Calculated properties

scalar-relativistic LDA predicts that an isolated pair of neutral O and Sr atoms (lowest electronic state found, relative to the separate atoms) (remark: not checked against measurements) has an interaction energy at a separation of 0.45 Å of 862.5 eV, an interaction energy at a separation of 0.5 Å of 641.5 eV, an interaction energy at a separation of 0.6 Å of 372.6 eV, an interaction energy at a separation of 0.7 Å of 217.9 eV, an interaction energy at a separation of 0.8 Å of 125.2 eV and an interaction energy at a separation of 0.9 Å of 71.15 eV.

scalar-relativistic r2SCAN predicts that a single gas-phase pair of neutral Y and I atoms (lowest electronic state found, relative to the separate atoms) (remark: not checked against measurements) has an interaction energy at a separation of 0.8 Å of 617.2 eV, an interaction energy at a separation of 0.9 Å of 392.3 eV, an interaction energy at a separation of 1 Å of 261.3 eV, an interaction energy at a separation of 1.1 Å of 179.2 eV, an interaction energy at a separation of 1.2 Å of 124.3 eV and an interaction energy at a separation of 1.3 Å of 86.64 eV.

scalar-relativistic CCSD(T) gives an isolated pair of neutral Mn and Ge atoms (lowest electronic state found, relative to the separate atoms) (remark: not checked against measurements) an interaction energy at a separation of 0.9 Å of 162.3 eV, an interaction energy at a separation of 1 Å of 101.5 eV, an interaction energy at a separation of 1.2 Å of 40.79 eV, an interaction energy at a separation of 1.3 Å of 26.24 eV, an interaction energy at a separation of 1.5 Å of 10.59 eV and an interaction energy at a separation of 1.6 Å of 6.453 eV.

scalar-relativistic Hartree-Fock gives an isolated pair of neutral F and K atoms (lowest electronic state found, relative to the separate atoms) (remark: not checked against measurements) an interaction energy at a separation of 0.9 Å of 53.25 eV, an interaction energy at a separation of 1 Å of 34.60 eV, an interaction energy at a separation of 1.1 Å of 23.42 eV, an interaction energy at a separation of 1.2 Å of 16.00 eV, an interaction energy at a separation of 1.3 Å of 10.53 eV and an interaction energy at a separation of 1.4 Å of 6.290 eV.